Task: estimate the rSCAN result for Rb2Sn2H5Br [P4/mmm, no. 123] (remark: doubtful).
Answer: density of states within about 0.2 eV of the Fermi energy 0.056 states/eV per atom

Q: What does revTPSS give for SrCaAl4Si4 [P2/m] (-3% biaxial strain in the (001) plane, other dimensions held) (remark: doubtful)?
A: The density of states within about 0.2 eV of the Fermi energy is 0.109 states/eV per atom.

Task: estimate the LDA result for Cu4BiAs [P4mm, no. 99].
Answer: density of states within about 0.2 eV of the Fermi energy 0.333 states/eV per atom

Q: What does PBEsol give for SrCaTa2O6 [I-42m, no. 121]?
A: The density of states within about 0.2 eV of the Fermi energy is 0.263 states/eV per atom.